compound	space group	system	method	remark	result
NbMoAs2	Imm2	(100) surface, 5.0 Å film	DFT (PBE)	doubtful: it includes the strain energy of another functional's geometry	surface energy per unit area 1.5 J/m2
GdY5	Amm2	-	SevenNet-l3i5 (machine-learned potential)	-	cell volume per atom 33 Å3/atom